Computed values

Within transition-state theory on r2SCAN+rVV10, tetrakis(ethylmethylamido)hafnium adsorbed on amorphous HfO2 with 6.7 F per nm² (1.19 nm² cell) (remark: not checked against measurements; crowded by its periodic images; one patch of a glass that a learned potential made; the slab has a lower form) is found to have a Arrhenius activation energy of molecular desorption (250 °C) of 2.69 eV, a log10 of the prefactor of molecular desorption in s⁻¹ (250 °C) of 23.4, a log10 of the rate constant of molecular desorption in s⁻¹ (150 °C) of -8.6, a log10 of the rate constant of molecular desorption in s⁻¹ (250 °C) of -2.5, a log10 of the rate constant of molecular desorption in s⁻¹ (350 °C) of 1.7 and a log10 of the rate constant of molecular desorption in s⁻¹ (450 °C) of 4.6.